Simulation summary

r2SCAN predicts that WTi3C4 (No. 166) has a net spin moment of 0.00 μB per atom. r2SCAN predicts that 211 MAX phase AlHf2C has a net spin moment of 0.00 μB per atom.